(1 0 2)-oriented AgBS2 surface [I-42d], S termination above Ag2B2S2, from the bulk band edges / r2SCAN meta-GGA / electron affinity (EA) 3.45 eV
Ta2PdSe2S4 [C2/m] / r²SCAN+rVV10 / DOS at EF with SOC 0.16 per eV per atom
o-hafnia [Pca21], (Ti_{Hf}–V_{Hf}) defect complex / r2SCAN meta-GGA (remark: the host may rearrange around Ti_Hf–v_Hf(-1); Ti_Hf–v_Hf can rearrange into a lower defect) / trap level Et − Ev (-1/-2) 1.07 eV
(10-17)-oriented Zr3Al4C6 surface [R-3m], Al termination above C and C / r2SCAN meta-GGA / outward shift δz of outer Al atoms with respect to mid-slab -0.24 angstrom
ZrCu12 [I4/mmm], neutral V_{Zr}, Zr-rich / r2SCAN meta-GGA / energy of formation 2.95 eV
(1 0 2)-oriented BaV3O8 surface [P-1], a half-occupied layer of O termination above O, from the bulk band edges / HSE06 hybrid DFT / electron affinity (EA) 5.12 eV
(0 1 0)-oriented Ba3BAsS7 surface [Pnma], a half-occupied layer of S termination above a half-occupied layer of S and Ba3BAsS3, from the bulk band edges / HSE06 hybrid DFT / ionization energy 6.35 eV
(01-15)-oriented LuCuO2 surface [R-3m], a half-occupied layer of LuO2 termination above Cu / r2SCAN meta-GGA / filled surface-state position with respect to the VB maximum 0.56 eV / depth of empty surface states below the conduction band minimum 0.97 eV / scalar surface stress ½ Tr f (positive if tensile) 1.0 N/m
La2W2O9 [P-1], H_{i} / DD-RSH-CAM / trap level Et − Ev (+1/0) 4.44 eV / trap depth Ec − Et (+1/0) 1.15 eV / trap level Et − Ev (0/-1) 5.25 eV / trap depth Ec − Et (0/-1) 0.34 eV
Cd3Se2S [Cc], Dy_{Cd}, 4a (0, 0.08, 0), allowed μi giving the lowest defect ΔHf / r²SCAN+rVV10 with HSE06 band edges / formation energy E_f of the defect with charge +1 for a Fermi level at the top of the valence band -0.25 eV / formation energy E_f of the defect with charge 0 for a Fermi level at the top of the valence band 1.42 eV
(1 0 5)-oriented Ag3InAl2Se6 surface [I-4], Ag termination above AgSe, from the bulk band edges / HSE06 hybrid DFT / electron affinity (EA) 4.39 eV
ZnGaON [Pca21] / r2SCAN meta-GGA / Ga–N nearest-neighbor distance 1.92 angstrom / Ga–O nearest-neighbor distance 1.93 angstrom / Zn–N nearest-neighbor distance 1.97 angstrom